Computed values

[HISS+SOC] TaCuZn2 in P4mm, #99, (110) facet, d_slab = 4.0 Å (remark: doubtful: it includes the strain energy of another functional's geometry): specific surface energy = 1.7 J m-2